We ran MS-B86bl on the (110) surface of Y$_5$RhPd$_4$ in P4/mmm (9.8 Å thick film) (remark: doubtful: it includes the strain energy of another functional's geometry) and found that its surface energy γ is 1.06 J/m2. When the (100) surface of NbAu in Cmme (5.4 Å film) is calculated with HSEsol+SOC (remark: doubtful: it includes the strain energy of another functional's geometry), the surface energy γ is 2.10 J/m2.